Simulation summary

Task: estimate the r2SCAN+rVV10 result for Cs$_{2}$HgSnSe$_{4}$ (P$\bar{1}$).
Answer: net spin moment 0.00 μ_B/atom

Q: What does r2SCAN give for Li12Mg3Hf2Zr7N18 (C2/m)?
A: The net spin moment is 0.00 μ_B/atom.

Q: What does r2SCAN give for Hg$_{3}$W$_{4}$S$_{8}$ (R3m)?
A: The net spin moment is 0.00 μ_B/atom.

Task: estimate the r2SCAN+rVV10 result for CH$_{3}$NH$_{3}$TlGe$_{2}$Br$_{6}$ (R3).
Answer: net spin moment 0.00 μ_B/atom

Q: What does r2SCAN give for TiPd$_{2}$ (Immm)?
A: The net spin moment is 0.00 μ_B/atom.

Q: What does r2SCAN give for copper niobate (Pbcn)?
A: The net spin moment is 0.00 μ_B/atom.

Task: estimate the r2SCAN result for La$_{2}$CeYTi$_{2}$O$_{10}$ (Pmn2$_{1}$) (remark: the magnetic order is undecided).
Answer: net spin moment 0.06 μ_B/atom

Task: estimate the r2SCAN+U result for CaV2O6 (C2/m).
Answer: net spin moment 0.00 μ_B/atom

Q: What does r2SCAN+rVV10 give for YbAl$_{2}$Se$_{4}$ (Cccm)?
A: The net spin moment is 0.00 μ_B/atom.

Q: What does r2SCAN give for Cu$_{2}$CdGe$_{3}$S$_{8}$ (P$\bar{4}$)?
A: The net spin moment is 0.00 μ_B/atom.

Task: estimate the r2SCAN+U result for Pb2ThO4 (P4/nmm).
Answer: net spin moment 0.00 μ_B/atom

Task: estimate the r2SCAN result for NbCoGe (F-43m).
Answer: net spin moment 0.00 μ_B/atom

Task: estimate the r2SCAN+U result for YCuO2 (Pmmn).
Answer: net spin moment 0.00 μ_B/atom

Task: estimate the r2SCAN+U result for RbFeO$_{3}$ (Pnma).
Answer: net spin moment 0.00 μ_B/atom

Q: What does r2SCAN give for nickel digermanide (P4/mbm)?
A: The net spin moment is 0.00 μ_B/atom.

Task: estimate the r2SCAN result for Cu$_{2}$ZnSe$_{2}$ (P$\bar{4}$m2).
Answer: net spin moment 0.00 μ_B/atom

Q: What does r2SCAN+rVV10 give for Sc$_{2}$BiSb (R$\bar{3}$m)?
A: The net spin moment is 0.00 μ_B/atom.

Task: estimate the HSE06 result for MgGa2SiAs4 (I-42m).
Answer: net spin moment 0.00 μ_B/atom

Q: What does HSE06 give for LuGaZrSn$_{4}$O$_{13}$ (C2/m)?
A: The net spin moment is 0.00 μ_B/atom.

Q: What does r2SCAN+rVV10 give for GdAg$_{16}$Hg$_{7}$GaGe$_{7}$Te$_{16}$Se$_{16}$ (P2) (remark: the magnetic order is undecided)?
A: The net spin moment is 0.11 μ_B/atom.

Q: What does r2SCAN give for CsNa$_{2}$P$_{11}$ (R32)?
A: The net spin moment is 0.00 μ_B/atom.

Task: estimate the r2SCAN result for Ca$_{7}$Zn$_{4}$Ge$_{6}$ (Cmmm).
Answer: net spin moment 0.00 μ_B/atom

Q: What does r2SCAN give for Li$_{2}$In$_{3}$Zr$_{10}$N$_{15}$ (C2)?
A: The net spin moment is 0.00 μ_B/atom.

Task: estimate the r2SCAN result for La2CoScO6 (P21/c).
Answer: net spin moment 0.00 μ_B/atom

Task: estimate the r2SCAN result for CsLu$_{9}$In$_{8}$Se$_{18}$ (C2/m).
Answer: net spin moment 0.00 μ_B/atom

Q: What does r2SCAN+rVV10 give for PuB$_{2}$O$_{6}$ (C2/c) (remark: the magnetic order is undecided)?
A: The net spin moment is 0.22 μ_B/atom.

Task: estimate the r2SCAN result for copper palladium nitride (Pm$\bar{3}$m).
Answer: net spin moment 0.00 μ_B/atom

Task: estimate the r2SCAN result for HfNb$_{2}$O$_{6}$ (P4$_{2}$/mnm).
Answer: net spin moment 0.00 μ_B/atom

Task: estimate the r2SCAN result for strontium disulfate (Pa$\bar{3}$).
Answer: net spin moment 0.00 μ_B/atom

Q: What does r2SCAN give for Mn$_{3}$Nb$_{8}$O$_{16}$ (Cm)?
A: The net spin moment is 0.00 μ_B/atom.

Q: What does r2SCAN give for cesium hexaiodoplatinate (Fm$\bar{3}$m)?
A: The net spin moment is 0.00 μ_B/atom.

Q: What does r2SCAN give for Zn$_{2}$SiS$_{4}$ (I$\bar{4}$)?
A: The net spin moment is 0.00 μ_B/atom.